Ga2AsSb (P3m1) by PET-OMat-S+D3(BJ) (machine-learned potential) => ΔHf -0.2 eV per atom
CdGe2HfO5 (P3m1) by MACE-MPA-0 (machine-learned potential) (remark: doubtful: it includes the strain energy of another functional's geometry) => ΔHf -1.7 eV per atom
LaHfCoAu (Amm2) by DFT (PBEsol) => ΔHf -0.3 eV per atom
In6P5As (Pmm2) by DFT (PBE) => ΔHf -0.2 eV per atom
Sn4C3Ge (P3m1) by DFT-LDA (remark: doubtful: it includes the strain energy of another functional's geometry) => ΔHf 0.8 eV per atom
ZrRuB (P-62m) by PET-MAD-S 1.6 (machine-learned potential) => ΔHf -0.8 eV per atom
ZrSiO4 (P-4m2) by DFT (PBE) => ΔHf -2.6 eV per atom; vs measured: ZrSiO4 (zircon, I41/amd): formation enthalpy -486 kcal/mol (298 K)
BiO2 (P42/mnm) by TPSS (remark: doubtful: it includes the strain energy of another functional's geometry) => ΔHf -1.0 eV per atom
CoCuAl2 (P2/m) by MACE-MPA-0 (machine-learned potential) => ΔHf -0.2 eV per atom
Pb2HgSe2Te (Immm) by r2SCAN+rVV10 (remark: doubtful: it includes the strain energy of another functional's geometry) => ΔHf -0.4 eV per atom
MnTaP2 (P-3m1) by DFT (PBE) => ΔHf -0.7 eV per atom
NdFe6Te8 (R-3) by DFT (PBE) => ΔHf -0.4 eV per atom